First-principles data

α-cristobalite SiO2(101) with 4.9 single silanols per nm², reaction O-AlEt2* + O3 → O-AlEt(OOOEt)* (oxidant's insertion; following O-H* + AlEt3 → O-AlEt2* + C2H6; the grafted Al is bonded to one O and one OH of the surface), 1.63 nm² cell / r2SCAN+rVV10 (remark: an electron probably moves on adsorption; its electronic state is in doubt; the surface has already gained unpaired spins) / ZPE contribution to the surface reaction barrier E<sub>a</sub>, referenced to the adsorbed reactant: 0.00 eV
2×1 reconstruction of the clean Ge(001) surface, reaction AsCl3(g) → AsCl2* + Cl* (dissociative adsorption; the two halves go to the two atoms of one dimer) at whichever two nearby dimer atoms give the lowest path (bare Ge and bare Ge), periodic surface cell, 2.56 nm² / r2SCAN+rVV10 / ZPE contribution to the surface reaction barrier E<sub>a</sub>, referenced to the adsorbed reactant: 0.00 eV / ZPE contribution to the saddle-point energy relative to the separated reactants: 0.01 eV / ΔZPE_ads before reaction: 0.02 eV / zero-point vibrational contribution to the energy of reaction, with the separated reactants as the zero of energy and the product as the final state: 0.03 eV